{"compound": "amorphous In-Ga oxide (In:Ga = 1:5)", "system": "Ga atom (bonded to 4 O; 3.67 Å from the defect) at an O vacancy holding one H (charge -1; as H on metal; the missing O was bonded to 1 In and 2 Ga; nearest metals Ga at 1.9 Å, In at 2.0 Å, Ga at 2.4 Å, Ga at 3.4 Å and Ga at 3.6 Å)", "method": "r²SCAN", "remark": "such values missed their lab check; a learned potential made the glass; metals trap two of the electrons, and in HSE06 such forms are almost never as stable as charge +1", "⁷¹Ga quadrupolar coupling constant C_Q [MHz]": -15.1, "EFG tensor asymmetry": 0.85}
{"compound": "amorphous mixed oxide of indium, gallium and zinc in the atomic proportions 2:2:1", "system": "In atom (bonded to 5 O; 3.17 Å from the defect) at interstitial H (charge -1; as H on metal; nearest metals In at 1.7 Å, In at 3.1 Å, In at 3.2 Å, Ga at 3.4 Å and Ga at 3.5 Å)", "method": "LAK on r²SCAN geometries", "remark": "such values missed their lab check, which had only other elements; a learned potential made the glass; usually not the lowest form at this charge; includes a lasting rearrangement of the glass", "quadrupole coupling constant C_Q of ¹¹⁵In [MHz]": -230}
{"compound": "polar orthorhombic HfO2 (space group Pca2₁)", "system": "(001) film at -2% biaxial strain, uniform polarization reversal with the polar and spacer layers swapping roles", "method": "r²SCAN+rVV10", "remark": "this method missed its lab check; real films switch at far lower fields", "intrinsic coercive field from the maximum slope of the switching path, forward [MV/cm]": 21.4, "backward-switching intrinsic E_c, from the steepest gradient of the energy–polarization path [MV/cm]": 21.0}
{"compound": "SiCl2I2 adsorbed on δ-Ni2Si(100) (b < a < c setting) with Ni termination", "method": "rev-vdW-DF2", "remark": "some starts fell apart, so it may be short-lived", "shortest interfacial I–Ni bond, adsorbate I to surface Ni [Å]": 2.51, "max. Cl-Si bond length (adsorbate) [Å]": 2.06, "d_Si–I of the adsorbed species [Å]": 2.51}